First-principles data

GGA-PBE gives a 2D slab of bismuth oxide iodide (+2% uniaxial strain along a shortest lattice vector) an ionization potential of 6.18 eV.

GGA-PBE gives a 2D slab of MoSSe (-1% biaxial strain in its plane) (remark: doubtful) an ionization potential of 5.34 eV.